Ta$_{3}$Sb$_{2}$O$_{10}$F (space group P1) / r2SCAN+rVV10 / formation energy: -2.6 eV per atom
V7O15 (space group P1) / r2SCAN+U / formation energy: -2.4 eV per atom